First-principles data

According to r²SCAN, Al on Hf's site next to In on Hf's site in monoclinic HfO2 (P21/c) has a complex binding energy (energy cost of separating the pair) for (Al_Hf–In_Hf)²⁻ from Al_Hf⁻ + In_Hf⁻ of 0.02 eV.